Computed values

PBEsol predicts that the hcp Ru(0001) / C40 TaSi2(0001) junction (listed from the bottom up, matched at 3:1 surface cells, strained by up to 1%, close-packed rows parallel) (remark: the same calculation in r2SCAN missed its lab check; an idealized interface) has a W$_{adh}$, TaSi$_2$ on Ru of 5.56 J/m².
r²SCAN+rVV10 predicts that the coincidence interface of NiAl(110) with bcc Ta(110) (matched at 2:3 surface cells, rotated by 0°, Ta strained by 0.1% and 0.1%) (remark: the same calculation in r2SCAN missed its lab check; an idealized interface) has a W$_{adh}$ of 4.36 J/m² and a work of separation for cleavage at the interface, each surface retaining its interfacial atoms of 4.36 J/m².
RPBE predicts that the junction of (001)-oriented rock-salt TiN with (111)-oriented face-centered cubic aluminum (listed from the bottom up, matched at 10:12 surface cells, strained by up to 3%, close-packed rows parallel) (remark: the same calculation in r2SCAN missed its lab check; an idealized interface) has an adhesion energy of aluminum on TiN of 0.59 J/m².
PBEsol predicts that the coincidence interface of Ir(111) with N-terminated WC-type TaN(0001) (matched at 16:13 surface cells, rotated by 13.9°, TaN strained by 2.7% and 2.7%) (remark: the same calculation in r2SCAN missed its lab check; an idealized interface; the parted face is only metastable) has a W$_{adh}$ of 2.46 J/m² and a work of separation for cleavage at the interface, each surface retaining its interfacial atoms of 3.20 J/m².